{"formula": "gas-phase reaction TiCl3(OMe) → TiCl3 + OMe", "xc": "PBE0-D3(BJ)", "remark": "not checked against measurements", "bond dissociation enthalpy (BDE) at 298 K [kJ mol⁻¹]": 373.1, "entropy change of the reaction at 298 K and 1 bar [J/(mol K)]": 164}
{"formula": "gas-phase reaction SiPhF3 → SiF3 + Ph", "xc": "CCSD(T)//PBE0-D3(BJ)", "remark": "not checked against measurements", "bond dissociation enthalpy (BDE) at 298 K [kJ mol⁻¹]": 459.0}
{"formula": "gas-phase reaction PH2F → PH2 + F", "xc": "CCSD(T)//PBE0-D3(BJ)", "bond dissociation enthalpy (BDE) at 298 K [kJ mol⁻¹]": 457.3}
{"formula": "gas-phase reaction MoF5Cl → MoF5 + Cl", "xc": "r2SCAN-D4//PBE0-D3(BJ)", "bond dissociation enthalpy (BDE) at 298 K [kJ mol⁻¹]": 249.2}